Simulation summary

[HSE] In2MoO6 (space group P321): theoretical minimum direct energy gap = 3.39 eV, theoretical energy gap including spin-orbit interaction = 3.39 eV
[r²SCAN] AlFeO6Sr2 (space group Fm-3m): net spin moment = 0.00 Bohr magnetons per atom